DFT results

Task: estimate the r²SCAN linear response result for Li3FeN2 (space group Ibam) (transition: Néel).
Answer: linear-response MFA antiferromagnetic transition temperature T_N 2690 K, paramagnetic Curie temperature θ$_{p}$ from linear-response theory -3264 K, energy width of the spin-wave dispersion from a linear-response (LR) calculation 326 meV and spin-wave velocity (linear response) 120.1 km/s

Task: estimate the r²SCAN linear response result for AgMg2(PO4)2 (space group I4cm) (transition: Néel).
Answer: linear-response MFA antiferromagnetic transition temperature T_N 233 K, paramagnetic Curie temperature θ$_{p}$ from linear-response theory -137 K, energy width of the spin-wave dispersion from a linear-response (LR) calculation 196 meV and spin-wave velocity (linear response) 111.1 km/s

Task: estimate the r²SCAN linear response result for chalcopyrite CuFeS$_{2}$ (transition: Néel).
Answer: linear-response MFA antiferromagnetic transition temperature T_N 1132 K, paramagnetic Curie temperature θ$_{p}$ from linear-response theory -1134 K, energy width of the spin-wave dispersion from a linear-response (LR) calculation 150 meV and spin-wave velocity (linear response) 60.0 km/s